Calculations on the reaction Rh(EtCp)(cod)* → Rh(EtCp)* + cod* on Rh(211) (cod: 1,5-cyclooctadiene) with rev-vdW-DF2 (remark: the barrier may be far too high, as the path may not begin at the reactant's lowest pose; DFT didn't follow the whole path) yield a Rh-C bond length in the transition state (breaking bond) of 2.22 Å, a magnitude of the TS imaginary frequency with the slab atoms held fixed of 14 1/cm, a net Bader charge of the adsorbate at the transition state of -0.20 e and a zero-point energy contribution to the forward activation barrier of -0.03 eV.